Computed values

SevenNet-0 (machine-learned potential) predicts that the ruthenium bismuth oxide Ru₂BiO₆ in P3̄1m (under biaxial strain of +3% in the (0001) plane) has a cell volume per atom of 13.0 Å³/atom.

PBEsol gives the niobium ruthenium platinum silicide Nb₂RuPt₃Si₄ in P4̄m2 (P = 15 GPa) a cell volume per atom of 14.4 Å³/atom.

PET-MAD-S 1.6 (machine-learned potential) gives RaAg₂SiSe₄ in I222 (remark: doubtful: it relaxed to a cell whose proportions differ from the given one's by over 8%) a cell volume per atom of 27.7 Å³/atom.

HSE03 gives intermetallic SrAgSn in P6̄m2 a cell volume per atom of 27.8 Å³/atom.